Simulation summary

Q: What does PBEsol give for O-for-N substitution in the TiN(001)/a-HfO2/TiN(001) stack (within the electrode, d = 4.2 Å from interface 1, site with 6 Ti bonds, 8.6×10¹³ cm^-2) (remark: one site in one model)?
A: The Bader charge of the O atom is -1.40 e.

Task: estimate the harmonic transition-state theory on RPBE//rev-vdW-DF2 result for the reaction SiCl3N(C(CH3)(NCH3))(CH3)* → Me-amd* + SiCl3* on Ni/Si-terminated NiSi(111) (Me-amd: N,N'-dimethylacetamidinate) (remark: only an estimate, as no saddle converged).
Answer: log10 kb (s⁻¹ per site, unit coverages) at 300 °C -9.6 and reactive sticking coefficient at 300 °C (log10) -20.3

Q: What does HSE06 + transition-state theory with r2SCAN prefactors give for V_O in a-In-Ga-Zn-O (In:Ga:Zn = 1:1:2) (model 2 (162 atoms/cell)) (remark: a learned potential made the glass; not checked against measurements)?
A: The log10 of the defect diffusion coefficient in cm²/s at 100 °C, with the Fermi level at the CBM and trapping at charge 0 is -19.9, the log10 of the defect diffusion coefficient in cm²/s at 200 °C, with the Fermi level at the CBM and trapping at charge 0 is -15.8, the log10 of the defect diffusion coefficient in cm²/s at 300 °C, with the Fermi level at the CBM and trapping at charge 0 is -13.3 and the log10 of the defect diffusion coefficient in cm²/s at 400 °C, with the Fermi level at the CBM and trapping at charge 0 is -11.5.

Q: What does r2SCAN+rVV10 on rev-vdW-DF2 geometries give for an ordered monolayer of the phosphonic acid C8H19O3P (R-PO(OH)2 → RPO3H* + ½ H2, R = octyl) on bare Cu(100) (3.94 molecules per nm², 1 per cell) (remark: this kind of calculation missed its lab check; such changes were mostly too negative)?
A: The change in work function after coating (Δφ) is -1.46 eV.

Task: estimate the PBEsol with a finer k-mesh on r2SCAN+rVV10 geometries result for a shorted capacitor of monoclinic (P21/c) HfO2 (001) between Si-ended CoSi2(001) electrodes (8 cation planes thick, clamped to the polar phase's lattice, twofold axis a along the polar phase's long axis, fluorite-type CoSi2 strained to fit the film, abrupt single-domain model) (remark: the same calculation in HSE06 missed its lab check; the electrode is strained by up to 5.6%).
Answer: electron barrier height averaged over both interfaces 0.60 eV and two-interface average hole barrier Φh 3.43 eV

Q: What does rev-vdW-DF2 give for the bond scission of adsorbed CH3CH2CH2CH2 that gives CH3CH2CHCH2* and H* on iridium (111) (remark: not checked against measurements)?
A: The reaction energy E_rxn, non-interacting separate adsorbates is -0.25 eV.

Task: estimate the DD-PBE0 result for N on O's site in amorphous In-Ga-Zn oxide (In:Ga:Zn = 4:1:1) (at an O site originally bonded to In at 2.05 Å, In at 2.18 Å, In at 2.26 Å, In at 2.46 Å) (remark: a learned potential made the glass; not checked against measurements, and a related check on crystals missed; a single hole may be bound too weakly; one site in one model).
Answer: (+1/0) level's depth below the conduction band minimum 0.87 eV, (0/-1) level's depth below the conduction band minimum 0.50 eV, (+1/0) level relative to the valence band maximum 2.09 eV and (0/-1) level relative to the valence band maximum 2.46 eV

Q: What does HSE06-D3(BJ)//r2SCAN+rVV10 give for the reaction Si2H5* → SiH2* + SiH3* (decomposition of an adsorbed fragment; the group's SiH3 moves to a surface Si atom that is three or more bonds from its site, and its Si atom bonds to a surface Si atom that is bonded to its site) at neighbouring atoms of two dimers in one row (Si-Si2H5 and Si-H) on otherwise clean Si(001)-2×1 (2.36 nm² cell) (remark: not checked against measurements; a bare dimer is flat rather than buckled in some state)?
A: The reaction energy, E(products) − E(reactants) is -0.74 eV.

Q: What does HSE06 give for an interstitial iron atom in zinc-blende Ge0.5Si0.5 (Δμi = 0 for all elements, relative to the elemental phases) (remark: a lower state may be missing; a hybrid suits this metal reservoir poorly; not checked against measurements)?
A: The formation energy for EF in the middle of the band gap is 1.76 eV, the preferred defect charge q with the electron chemical potential at mid-gap is 1 e, the formation energy at the VBM for charge state +1 is 1.21 eV and the formation energy at the VBM for charge state 0 is 1.87 eV.

Q: What does r2SCAN+rVV10 give for the etch step (*N)3Si(NH2) + HF(g) + HF(g) → (*N)3SiF + HF(g) + NH3(g) (HF replacing NH2, with a second HF as the proton's relay) on amorphous Si3N4 with 4.3 NH2 and 4.3 NH per nm² (at the Si that starts bonded to N at 1.72, N at 1.75, N at 1.77 and N at 1.77 Å, whose 1.72 Å bond breaks, 1.16 nm² cell) (remark: one patch of a glass that a learned potential made; one site of one small amorphous model; the saddle covers only a later part of the step; the surface is metastable, as it has a lower form)?
A: The Si-F distance at the transition state (a bond that the reaction forms) is 1.72 Å, the F-H distance at the transition state (a bond that the reaction forms) is 0.95 Å, the N-H distance at the transition state (a bond that the reaction forms) is 1.01 Å, the F-H distance at the transition state (a bond that the reaction breaks, shorter of two) is 1.55 Å, the F-H distance at the transition state (a bond that the reaction breaks, longer of two) is 4.31 Å and the silicon–nitrogen separation in the transition state for the bond that breaks is 2.47 Å.

Q: What does PBE0-D3(BJ)//ωB97X-D3(BJ) give for the gas-phase dissociative ionization e⁻ + SnH2(py) → SnH(py)⁺ + H + 2 e⁻ (py: pyridine) (remark: not checked against measurements)?
A: The 0 K thermochemical limit for the reaction is 8.29 eV.

Task: estimate the r2SCAN on HSE06 geometries result for tin incorporated on the hafnium sublattice paired with an oxygen vacancy in baddeleyite-type HfO2 (charge -1, spin 1/2, on the O site with 3 Hf at a mean 2.08 Å, about C1 symmetry, nucleus: Hf with 6 O at 2.03 to 2.19 Å, 3.4 Å from the atom with the most spin) (remark: the isotropic part lacks core polarization).
Answer: isotropic hyperfine coupling constant of ¹⁷⁷Hf 85.9 MHz and dipolar ¹⁷⁷Hf hyperfine coupling constant T (A∥ = a_iso + 2T) 5.61 MHz

Q: What does RPBE ΔSCF on r2SCAN+rVV10 geometries give for an O atom (bonded to C, and to Ti of the surface) of intact adsorbed benzaldehyde on (111)-oriented TiN with O on every N site of the next growth layer and H attached to one of every three such O atoms (coverage 1.08 × 10¹⁴ cm⁻²) (remark: not checked against measurements; an idealized termination; a bond of the surface opens)?
A: The core-level O 1s binding-energy shift (relative to O bonded to C in gaseous benzaldehyde, after adding the adsorbate-free surface's work function) is -2.89 eV.

Q: What does HSE06 on r2SCAN+rVV10 geometries give for NaCl-type AlN with 25% Zn and 8.33% W substitution on the cation sublattice (no applied stress, one SQS realization with cell contents Al32Zn12W4N48) (remark: the same calculation in r2SCAN+rVV10 missed its lab check)?
A: The energy difference from the wurtzite phase, E − E_wurtzite is 301.2 meV per formula unit.

Task: estimate the PBE0-D3(BJ) result for gaseous SnCl2(SMe2).
Answer: permanent electric dipole moment 4.95 D, ε_HOMO -7.06 eV, calculated HOMO-LUMO separation 5.60 eV, zero-point vibrational correction 208.8 kJ/mol, S°(298 K) 436 J/(mol K) and harmonic wavenumber of the most intense infrared absorption 304 cm^-1

Task: estimate the scalar-relativistic r2SCAN result for the isolated neutral C–In diatomic system (lowest state found, head-on (180° c.m. scattering), c.m. energies) (remark: not checked against measurements).
Answer: distance of closest approach at 1000 eV 0.4215 Å and distance of closest approach at 3000 eV 0.2694 Å

Task: estimate the r2SCAN with semicore states result for an O atom (bonded to 2 In and 1 Zn at 1.89 to 2.05 Å) in In-Ga-Zn oxide (amorphous, 1:1:4 metal atomic ratio) (non-defective cell, melt-quench realization 1) (remark: such values missed their lab check; a learned potential made the glass).
Answer: C_Q(¹⁷O) 4.79 MHz

Task: estimate the dielectric-dependent range-separated hybrid r2SCAN result for substitutional Na on the Sn site in freestanding 1T-SnS2 monolayer (remark: the same atoms are lower as another defect; such values missed their lab check).
Answer: (0/-1) level relative to the valence band maximum 2.13 eV, (0/-1) level's depth below the conduction band minimum 1.46 eV and Fermi-level position of the 0/-1 charge-state transition, with the vacuum level as zero -5.90 eV

Task: estimate the rev-vdW-DF2 result for CH2C(C)C(CH2)O adsorbed on Ru(10-11).
Answer: closest C(ads)–Ru(surf) contact 2.12 Å, closest O(ads)–Ru(surf) contact 2.09 Å, longest carbon-carbon bond length in the adsorbate 1.49 Å and internal C-O bond length of the adsorbate 1.37 Å

Task: estimate the transition-state theory on HSE06-D3(BJ)//r2SCAN+rVV10 result for the reaction O-H* + Ru(tmm)(CO)3 → O-Ru(CO)3(tmm·H)* (Ru(tmm)(CO)3 = tricarbonyl(trimethylenemethane)ruthenium) at a full inhibitor layer of acetylacetone (enol) (bound by Hacac + OH* → C5H7O2* + H2O; 2.8 per nm²) on Co native oxide surface model: wurtzite CoO(0001), 5.7 OH/nm², all bridging (supercell area 1.40 nm², p_gas = 10 Pa) (remark: not checked against measurements; from a constrained structure, not a true saddle; other bonds change too; with estimated vibrations).
Answer: activation energy for reaction out of the adsorbed state from the Arrhenius equation at 250 °C 2.48 eV, log k (base 10, k in s⁻¹) for the surface reaction from the adsorbed state at 250 °C -10.9, log10 kr (reverse reaction, kr in s⁻¹) at 250 °C -5.9 and log10 of the reactive uptake coefficient at 250 °C -24.5

Task: estimate the r2SCAN + transition-state theory result for a-In-Ga-Zn-O (In:Ga:Zn = 1:4:1) containing an H_i defect (model 1 (174 atoms/cell)) (remark: a learned potential made the glass; not checked against measurements).
Answer: H/D isotope effect on diffusivity (DH/DD) at 100 °C 1.5, H/D isotope effect on diffusivity (DH/DD) at 200 °C 1.4, H/D isotope effect on diffusivity (DH/DD) at 300 °C 1.4 and H/D isotope effect on diffusivity (DH/DD) at 400 °C 1.3

Q: What does HSE06 on r2SCAN geometries give for a Zn atom (bonded to 4 O at 1.88 to 2.04 Å) in In-Ga-Zn oxide (amorphous, 2:1:2 metal atomic ratio) (non-defective cell, melt-quench realization 2) (remark: such values missed their lab check; a learned potential made the glass)?
A: The ⁶⁷Zn quadrupolar coupling constant C_Q is -23.5 MHz.

Task: estimate the scalar-relativistic PBE0 result for the isolated neutral V–Hg diatomic system (lowest-energy electronic solution found, vs. two non-interacting atoms) (remark: not checked against measurements).
Answer: interaction energy at a separation of 0.3 Å 10231.4 eV, interaction energy at a separation of 0.35 Å 6830.7 eV, interaction energy at a separation of 0.4 Å 4665.1 eV, interaction energy at a separation of 0.45 Å 3284.6 eV, interaction energy at a separation of 0.5 Å 2381.8 eV and interaction energy at a separation of 0.6 Å 1320.5 eV

Task: estimate the ωB97X-D3(BJ) result for the gas-phase abstraction SiH(CH3)3 + H → SiH(CH2)(CH3)2 + H2.
Answer: r(H-H) for the newly formed bond in product 2 0.76 Å and H–H Mayer bond order (newly formed bond, second product) 1.00